Simulation summary

compound & space group & system & theory & remark & result \\
\hline
the reaction WOCl4* → WOCl3* + Cl* on Si-terminated tetragonal WSi2(112) precovered with 12.1 O per nm² & - & 1.24 nm² cell & optB88-vdW//rev-vdW-DF2 & this method puts whole depositions too far uphill; the surface itself rearranges; it may split as it lands; the layer rearranges into a higher form than its reference, and a lower one may exist; an adsorbed state may be short-lived; may include a further rebuilding of the surface & surface reaction energy ΔE, each adsorbate in its own cell 0.91 eV \\
HfS2-supported HfSSe layer (Se-Hf-S upward) in AbC AcB registry & - & stacking listed bottom to top, anions in uppercase, layers strained to a common in-plane lattice constant & optB86b-vdW & not checked against measurements & vacuum-aligned VBM (upper-side vacuum) -5.790 eV; E_CBM − E_vac (top side) -5.220 eV \\
a-SiO2 with a free-OH surface coverage of 1.4 groups/nm² & - & etch step (*O)3Si(OH) + HF(g) + NH3(g) → (*O)3SiF + H2O(g) + NH3(g) (HF replacing OH, with NH3 as the proton's relay), four-coordinate Si site, Si-O = 1.62/1.64/1.64/1.66 Å in the initial state, 1.62 Å bond dissociates, 1.45 nm² periodic cell & HSE06-D3(BJ)//r2SCAN+rVV10 & r2SCAN+rVV10 missed its lab check on barriers; a higher saddle may lie on the way; a lower path may exist; one patch of a glass that a learned potential made; one site of one small amorphous model; other bonds change too; the barrier may be largely the molecule's release from another site; the saddle covers only part of the step; the surface is metastable, as it has a lower form & barrier height ΔE‡ above the adsorbed pre-reaction complex 1.40 eV; E_TS (relative to separated reactants) -0.65 eV; overall barrier height (greatest energy of any state above any preceding one, desorption steps included) 2.26 eV \\
otherwise H-terminated Si(001)-(2×1) & - & reaction I* + H* → HI(g) (recombinative desorption) at the two atoms of one dimer (Si-I and Ge-H), 2.36 nm² supercell & HSE06-D3(BJ)//r2SCAN+rVV10 & not checked against measurements & reaction energy ΔE_r to the isolated products 2.89 eV; ΔE_r to the adsorbed product state, prior to desorption 2.30 eV; desorption energy of the volatile product 0.59 eV \\
N-on-O substitutional defect near the amorphous SiO2/amorphous InGaZnO4 heterointerface & - & site in the amorphous SiO2 film, 0.3 Å off interface 1, bonds to 1 indium, 1 silicon and 1 zinc & DFT-HSE06 & one site in one model & total spin magnetic moment (q = +1) 0.00 μB; minimum bond length at the N atom (N–O bond), charge state +1 1.473 Å; IAO charge of the N atom, charge state +1 -0.75 e \\
initially bare W(110), then modified (added O: 4.7 per nm²) & - & recoil ejection of WO2 from the surface, kick along the outward normal to the group WO2 as a whole with ligands that it shared with its neighbours, which has 10 W-W and 4 O-W bonds to the surface and whose W lies 1.15 Å below the highest atom, 0.85 nm² cell at 0 K & r2SCAN+rVV10 on r2SCAN geometries & the same calculation in r2SCAN missed its lab check on differences between elements' cohesive energies & unrelaxed removal energy of neutral WO2 (all atoms fixed) 17.18 eV \\
the reaction CF3C(O)2CC(CF3)O* → CC(CF3)O* + CF3C(O)O* on Rh(100) & - & - & optB88-vdW//rev-vdW-DF2 & not checked against measurements & surface reaction energy ΔE, each adsorbate in its own cell -0.62 eV \\
the aqueous cleavage of the Si-O bond of SiH2(GeH3)-OH (a cluster model of SiGe) by acid hydrolysis with H3O⁺ & - & 3 further explicit waters, etchant at 1 mol/L, associative path & DLPNO-CCSD(T)/CBS//B3LYP-D4 plus ωB97M-V/SMD solvation & this method missed its lab check; in ωB97M-V/SMD it lies below a neighboring minimum, so is no barrier from that side; probably too high, as the hydronium must stay beside the bond & relative Gibbs energy of TS1 (Si-O bond forming and H transfer, 25 °C, separated reactants taken as zero) 48.6 kJ mol⁻¹; ΔG‡ of the second TS (Si–O scission with H transfer, 25 °C) measured from the separated reactants 51.0 kJ mol⁻¹ \\
aqueous conversion of [TaO(C3H2O4)(OH)3]²⁻ (distorted octahedral, singlet, ligand bound by 2 carboxyl O) to [Ta(C3H2O4)(OH)5]²⁻ (octahedral, singlet, ligand bound by 1 carboxyl O) & - & balanced by liquid water; ligand, in any protonation state: malonate & PBE0-D3(BJ)/SMD//B3LYP-D4 with no outer waters & not checked against measurements & standard Gibbs free energy change at 25 °C 28.0 kJ mol⁻¹ \\
cleavage of the W–O bond by H3PO4 in water for the WO2(OH)-OWO2OH cluster model of WO3 & - & without additional explicit water molecules, etchant 1 mol L⁻¹, route in which the metal binds the incoming group first & ωB97M-V/SMD//B3LYP-D4 & this method missed its lab check; rough, as its top isn't a saddle; the metal has fewer neighbors than in many solids, so may react far more easily than its film; the metal may hold too few waters; ωB97M-V's barriers on metals are below measured ones; forms with a further bridge, which can be much lower, were left out & free energy of activation ΔG_act (25 °C, max. rise from reactants or any prior minimum) 31.7 kJ mol⁻¹; decadic logarithm of the Eyring–Polanyi rate per bond in s⁻¹ at 25 °C with etchant at 1 mol dm⁻³ 7.2 \\
the gas-phase ligand exchange WBr5 + TiCl4 → WBr4Cl + TiBrCl3 & - & - & ωB97X-D3(BJ) & - & W-Cl distance (new bond, first product) 2.21 Å; Mayer bond order of the first product's new tungsten–chlorine bond 1.25; charge on W in the first product from Hirshfeld population analysis 0.41 e; newly formed Ti–Br bond distance in product 2 2.30 Å; Mayer bond order (MBO) of the newly formed Ti–Br bond in the second product 1.21; Hirshfeld partial charge q(Ti) in the second product 0.39 e \\
unsaturated Si bond on an Si atom bonded to one Ge, one O and one Si near the interface of HfO2/SiO2 on Si0.5Ge0.5(001) with the in-plane lattice constant of Si & - & 0.4 Å into the Si0.5Ge0.5 from interface 4, the lower (001) face of Si0.5Ge0.5 against SiO2, total charge 0, reaction: Si-H + H2O → Si-OH + H2 & DFT-r2SCAN & one path at one site in one model; the products have a lower arrangement; only H's modes are counted; not checked against measurements & zero-point energy correction to the forward activation energy, with hydrogen -0.151 eV; zero-point vibrational energy (ZPVE) correction to the forward barrier height, deuterium case -0.107 eV; ΔZPE‡_rev (H) -0.026 eV; zero-point shift of the backward barrier, ²H -0.019 eV; ZPE correction to the reaction energy (H) -0.125 eV; zero-point vibrational energy (ZPVE) correction to the energy of reaction, deuterium case -0.088 eV \\
Ge(111), with one H on each top Ge atom & - & etch step (*Ge)SiH2F + HF(g) → *GeH + SiH2F2(g) (HF breaking the last Si-Ge back bond), 1.25 nm² cell & transition-state theory on HSE06-D3(BJ)//r2SCAN+rVV10 with a CCSD(T) cluster correction & r2SCAN+rVV10 missed its lab check on barriers & log₁₀[r(1 Torr, 25 °C)/s⁻¹] for reaction from the gas phase (r per free site) -20.9; log₁₀[r(1 Torr, 250 °C)/s⁻¹] for reaction from the gas phase (r per free site) -10.9; log₁₀[r(1 Torr, 600 °C)/s⁻¹] for reaction from the gas phase (r per free site) -5.5; log10(k/s⁻¹) for barrier crossing from the adsorbed state at 25 °C -15.3; log10(k/s⁻¹) for barrier crossing from the adsorbed state at 250 °C -3.8 \\
rutile GeO2 & P42/mnm & Si on Ge's site next to a vacancy of O, charge 0, C2v symmetry, local vibrational mode: the highest of 2, mainly a stretch of O-Si & RPBE at r2SCAN's lattice & its lab check passed, but had no case like this & harmonic vibrational wavenumber 909 cm⁻¹ \\
hexagonal La2O3 & - & substitutional Fe on the La site, charge +2, spin 7/2, about Cs symmetry, nucleus: La with 7 O at 2.34 to 2.72 Å, 3.41 Å from the atom with the most spin, mean of 2 alike & PBEsol on HSE06 geometries & hardly checked against measurements for such a metal; not a gapped ground state in this method; the isotropic part lacks core polarization & ¹³⁹La Fermi contact hyperfine coupling 5.88 MHz; anisotropic ¹³⁹La hyperfine coupling constant b (A∥ = a + 2b) 0.88 MHz \\
baddeleyite (O2Zr) & - & Ge–Sc defect pair (Ge_Zr–Sc_Zr), charge state 0, total spin 1/2, approximate point group C1 & DFT-HSE06 & a lower, rearranged state exists & integrated spin density summed over all Ge sites -0.01 electrons; integrated spin density summed over all O sites 1.03 electrons; integrated spin density summed over all Sc sites 0.00 electrons; integrated spin density summed over all Zr sites -0.03 electrons \\
α-GaN & - & Fe–Sc defect pair (Fe_Ga–Sc_Ga), charge 0, spin 5/2, about C1 symmetry, nucleus: Ga with 4 N at 1.94 to 1.96 Å, 3.2 Å from the atom with the most spin & DD-PBE0 on HSE06 geometries & - & e²qQ/h for ⁶⁹Ga -5.09 MHz; local spin population from Voronoi analysis 0.011 electrons \\
(2×1) reconstruction of clean Si(001) & - & reaction AlCl3(g) → AlCl2* + Cl* (dissociative adsorption; the two halves go to the two atoms of one dimer) at whichever two nearby dimer atoms give the lowest path (bare Si and bare Si), cell area 2.36 nm² & r2SCAN+rVV10 & this method missed its lab check on barriers; the saddle may be that of another motion & intrinsic activation energy (adsorbed state to transition state) 0.24 eV; energy of the transition state with respect to the infinitely separated reactants -1.93 eV; energy barrier in the reverse direction 0.03 eV \\
amorphous Al2O3/amorphous InGa3Zn2O8 heterostructure & - & Zn atom (bonded to 4 O at 1.89 to 2.02 Å; 2.6 Å from the defect's centre; 5.6 Å into the amorphous InGa3Zn2O8 from the interface) at an O vacancy (charge +2; 6.5 Å into the amorphous InGa3Zn2O8 from the interface) in a stack & DFT-HSE06 & one small model of the interface; includes a wider rearrangement of the stack; atoms move off their sites & ground-state intrinsic atomic orbital (IAO) charge on the zinc atom 1.52 e \\
fluorinated monoclinic HfO2(001), with 7.6 bridging F per nm² & - & C atom (in C5HF6O2; bonded to O and 2 C; one of 2 alike) of reacted hexafluoroacetylacetone (enol) (split into C5HF6O2 (on Hf) and H (on O)), coverage 0.95 per nm² & PBEsol ΔSCF on r2SCAN+rVV10 geometries & its lab check passed, but had no case like this; one of several forms of this termination; the surface is metastable, as it has a lower form; other products may be lower; less sure, as electrons probably drifted into a level that the hole pulls down & C 1s core ionization energy (relative to the vacuum level of the surface with no adsorbate, calibrated using one experimental peak) 293.17 eV \\
amorphous ternary oxide containing gallium and zinc in a mole ratio of 1 to 2 & - & mean spectrum of 8 random O atoms, defect-free, melt-quenched sample 7, broadened by 1 eV, energy scale aligned to the experimental peak of ZnO & r2SCAN with half a core hole & such values missed their lab check; a learned potential made the glass & O K-edge absorption onset at a cross section of 0.25 Mb 532.34 eV; E_centroid (O K-edge XAS, 528–548 eV) 539.01 eV; E_peak of the O K-edge absorption (single peak) 537.1 eV \\
rutile O2Ti & - & substitutional Ru on the Ti site, charge 0, spin 1, about D2h symmetry, nucleus: Ru with 6 O at 1.94 to 2.00 Å, part of the defect and with the most spin & DD-PBE0 on HSE06 geometries & not checked against measurements & quadrupolar coupling constant of ruthenium-101 144 MHz \\
single B atom inserted into amorphous W2N & - & zero-point energy omitted, average of the model structures & PBEsol on rescaled r2SCAN geometries & not checked against measurements; the glass itself settled at a site, which makes this unsure; a most stable site has a host atom moved to another place, and a lower one may have been missed; a cell of the glass isn't fully settled; the settled glass's own saddles weren't calculated, which makes the barrier unsure; for H in metallic glasses such barriers are mostly above the measured ones; a learned potential made the glass & E_a for diffusion 3.04 eV \\
the gas-phase protolysis SiCl2I2 + HI → SiClI3 + HCl & - & - & ωB97M-V//ωB97X-D3(BJ) & - & ratio of the Eckart tunneling-corrected to the uncorrected rate constant for the highest TS at 100 °C 1.1; ratio of the Eckart tunneling-corrected to the uncorrected rate constant for the highest TS at 200 °C 1.1; ratio of the Eckart tunneling-corrected to the uncorrected rate constant for the highest TS at 300 °C 1; ratio of the Eckart tunneling-corrected to the uncorrected rate constant for the highest TS at 400 °C 1 \\